Computed values

| formula | symmetry | system | theory | remark | result | measured |
|---|---|---|---|---|---|---|
| Y3Co2B2N3 | I4/mmm, tetragonal | - | r2SCAN, for the best-conducting or the mean polarisation | above a zero of ε1 at 0.48 eV that is too damped to count | energy ħω_pl of the lowest plasma resonance (highest-conductivity or mean polarisation) 13.04 eV | - |
| YHfZr2N4 (01-18) surface | R3m, rhombohedral | - | DFT-r2SCAN | - | surface energy 1.51 J/m² | - |
| Ho2Be2SiO7 | P-421m | - | DFT-r2SCAN | - | r2SCAN-BTE phonon thermal conductivity at room temperature, maximised over all directions 8.83 W/(m·K) | - |
| Y2InSn3 | Cmmm | (131) surface | DFT-r2SCAN | - | surface energy 0.75 J/m² | - |
| wolframite-type ZnMoO4 | - | - | ensemble Monte Carlo (on r2SCAN's valleys corrected by HSE06) | - | electron drift velocity v_d at E = 300 kV/cm 0.75 10⁷ cm/s | - |
| MoGeSi | P4/nmm, tetragonal | - | DFT-r2SCAN | - | Drude plasma frequency calculated with r2SCAN 2.53 eV; r2SCAN square-wire resistivity ρ (w = 8 nm, T = 300 K) 35.9 uOhm cm; electrical resistivity due to phonon scattering at 77 K, calculated with Ziman's formula and the r2SCAN functional 1.46 uOhm cm; τ_Drude (300 K, r2SCAN) 49.5 fs; r2SCAN relative temperature coefficient of the electron-phonon resistivity, d(ln ρ)/dT, at room temperature 0.405 % per K; resistivity anisotropy ρ_max/ρ_min 1.51 | - |
| Na2CdPb | F-43m, cubic | - | DFT-r2SCAN | - | room-temperature resistivity 22.4 uOhm cm | - |
| Ti3CBi | Cmcm | - | r2SCAN+rVV10 | - | density 7.58 g/cc; energy above the lowest-energy combination of other phases -21 meV per atom; cohesive energy 5.62 eV/atom; total DOS at the Fermi energy 0.57 per eV per atom | - |
| SrPtZn | Pnma, orthorhombic | - | DFT (LDA) | - | G-modulus 33 GPa; Young's modulus 88 GPa | - |
| TiW7 (10-10) surface | R-3m, rhombohedral | - | r2SCAN+rVV10 | - | WF 4.29 eV | - |
| ordered Sr0.25Ca0.75O | C2/m, monoclinic | - | r2SCAN+U | - | magnetization M 0.00 Bohr magnetons per atom | - |
| beta-AgVO3 | Cm, monoclinic | - | r2SCAN+rVV10 | - | formation energy per atom -1.88 eV/atom | - |
| MgAl2Te4 | I-4, tetragonal | - | a thermal average over PBEsol's bands (fitted to HSE06's, with spin-orbit coupling) | - | hole conductivity effective mass (HSE06 bands) 0.831 m_0 | - |
| Gd2Zr2O7 | Fd-3m | gap: HSE06, wavelength: 589, thickness: 500 | an independent-particle absorption spectrum (r2SCAN, shifted to HSE06's gap) | - | computed absorption onset relative to the band gap 0.67 eV; index of refraction n for 589 nm light 2.08; Δn at 589 nm 0.000 | - |
| rhombohedral In2O3 | - | - | PBE0 | - | ε_inf 4.14; lowest optical phonon frequency at Γ 128 1/cm; highest zone-centre phonon wavenumber with the longitudinal-optical (LO) correction 623 1/cm | In2O3 (bixbyite, Ia-3): electronic permittivity = 4.6 |
| MgHgZn2Te4 | I-42m, tetragonal | - | r2SCAN+rVV10 | - | formation energy per atom -0.55 eV/atom | - |